First-principles data

## inverse Heusler Mn<sub>2</sub>RuSi, (110) face, 8.1 Å thick
MACE-MPA-0 (machine-learned potential) results
surface energy: 2.04 J/m2